Computed values

| formula | space group | functional | remark | result |
|---|---|---|---|---|
| Sn3Pb | Pm-3m | LDA | - | highest phonon frequency at q = 0 for the cell used in the calculation 87.13 cm^-1; ΔH_mix from the Fm-3m end members Pb and Sn 9.844 meV/atom |
| ordered InTe0.5Se0.5 | P1 | PBEsol+D3(BJ) | doubtful: it relaxed to a cell whose proportions differ from the given one's by over 8% | highest phonon frequency at q = 0 for the cell used in the calculation 205.3 cm^-1 |
| Cs2KLaI6 | Fm-3m | SG4 | - | highest phonon frequency at q = 0 for the cell used in the calculation 144.6 cm^-1 |
| GaSb | Cmc21 | r²SCAN | - | highest phonon frequency at q = 0 for the cell used in the calculation 223.6 cm^-1 |